Calculated properties

According to PBE, orthorhombic ordered Ga0.25Sc0.75N [Pmm2] (P = 2 GPa) has a lowest q = 0 optical phonon frequency ν_opt (minus sign if imaginary) of -55.89 cm-1, a mean electronic dielectric constant ε_∞ of 7.546 and an orientationally averaged refractive index in the long-wavelength limit of 2.747.

According to PBEsol, cubic perovskite BaO3Ti (ε_[110] = -0.5%, uniaxial) has a lowest q = 0 optical phonon frequency ν_opt (minus sign if imaginary) of -201.2 cm-1.

According to PBE, orthorhombic GePbSn2 [Pmm2] has a lowest q = 0 optical phonon frequency ν_opt (minus sign if imaginary) of 31.24 cm-1.

At the PBEsol level, orthorhombic CaLiN [Pnma] ((001) biaxial strain, ε = +2%) shows a lowest q = 0 optical phonon frequency ν_opt (minus sign if imaginary) of 138.9 cm-1, a mean electronic dielectric constant ε_∞ of 5.958 and an orientationally averaged refractive index in the long-wavelength limit of 2.441.

At the SevenNet-l3i5 (machine-learned potential) level, tetragonal LaLiO6Ta2 [P4/mmm] shows a lowest q = 0 optical phonon frequency ν_opt (minus sign if imaginary) of -190.8 cm-1.

According to PBEsol, cubic CdLi [Fd-3m] (using the LiAl cell parameters) has a lowest q = 0 optical phonon frequency ν_opt (minus sign if imaginary) of 156.6 cm-1.

According to PBEsol, a freestanding sheet of CoTe2 has a lowest q = 0 optical phonon frequency ν_opt (minus sign if imaginary) of 112.7 cm-1.

According to SevenNet-l3i5+D3(BJ) (machine-learned potential), In2PAs [P-4m2] (+2% uniaxial strain along [001]) has a lowest q = 0 optical phonon frequency ν_opt (minus sign if imaginary) of 64.48 cm-1.